Crystal  Symmetry  Case  Method  Result
NbReSi  P31m  Ge-on-Si substitution (Ge_Si) (6-fold site), 1/9 substitution  r²SCAN  a-axis length 6.746 Å; lattice parameter c 3.436 Å; average nearest-neighbor distance at the 6-coordinate dopant site 2.571 Å; atomic volume change ΔΩ/Ω0 1.388 %
Ti2CSn MAX phase  P63/mmc  Ta substituting for Ti, 6.25% Ta  r²SCAN  a-axis length 3.172 Å; lattice parameter c 13.73 Å; average nearest-neighbor distance at the 3-coordinate dopant site 2.158 Å; atomic volume change ΔΩ/Ω0 0.273 %
ordered Ge0.3Si0.7  C2  -  GGA-PBE  a-axis length 12.42 Å; unit-cell edge length b 5.556 Å; lattice parameter c 8.777 Å
Zn2SSe  P-4m2  Al substituting for Zn, under +0.5% of biaxial strain in the (001) plane, 6.25% Al  GGA-PBE  a-axis length 3.974 Å; lattice parameter c 5.621 Å; average nearest-neighbor distance at the 4-coordinate dopant site 2.380 Å; atomic volume change ΔΩ/Ω0 1.165 %